{"compound": "beryllium (Be)", "space_group": "P6_3/mmc, #194", "system": "in tension along [0001], other stresses relaxed", "method": "DFT (r2SCAN)", "remark": "not checked against measurements", "critical engineering strain ε_c at peak tensile stress [%]": 17.5}
{"compound": "CdS", "space_group": "F-43m", "system": "in tension along [110], other stresses relaxed", "method": "DFT (r2SCAN)", "remark": "not checked against measurements", "critical engineering strain ε_c at peak tensile stress [%]": 17.5}